{"compound": "tetragonal tantalum monoarsenide", "space_group": "#109", "system": "freestanding 0.59 nm thick membrane with (001) surface orientation, made, asymmetric slab of 4 atomic layers, ordered F adlayer (8.4 atoms/nm²) on the Ta-terminated top surface, 300 K, transport along the lower-conductivity in-plane <100> direction", "method": "r2SCAN", "remark": "not checked against measurements; for the clean film: magnetic here, unlike the bulk, perhaps spuriously", "fraction of the adsorbate-free film's ballistic conductance along the same lattice direction": 0.845}
{"compound": "CuAl2", "space_group": "I4/mcm", "system": "free-standing 1.12 nm thick (101) film, 18 atomic layers, both faces Al-terminated and cut 0.34 Å above the next Cu layer, with 4.3 H atoms/nm² adsorbed in an ordered layer on the top face, 300 K, current along [1-1-1]", "method": "RPBE on rescaled r2SCAN geometries", "remark": "not checked against measurements; for the clean film: partly reconstructed from the ideal cut", "fraction of the adsorbate-free film's ballistic conductance along the same lattice direction": 0.911}
{"compound": "cubic scandium trialuminide", "space_group": "#221", "system": "freestanding 0.71 nm thick membrane with (111) surface orientation, made, 3 atomic planes, ordered array of 3.5 H adatoms per nm² on the upper surface, at 300 K, current flow in the [1-21] direction", "method": "PBEsol on rescaled r2SCAN geometries", "remark": "not checked against measurements; for the clean film: very sensitive to the Fermi level", "fraction of the adsorbate-free film's ballistic conductance along the same lattice direction": 1.28}
{"compound": "cubic aluminium", "space_group": "#225", "system": "freestanding 0.69 nm thick membrane with (111) surface orientation, made, 3 atomic planes, ordered array of 7.3 F adatoms per nm² on the upper surface, at 300 K, current flow in the [10-1] direction", "method": "RPBE on rescaled r2SCAN geometries", "remark": "not checked against measurements; partly reconstructed from the ideal cut", "fraction of the adsorbate-free film's ballistic conductance along the same lattice direction": 1.16}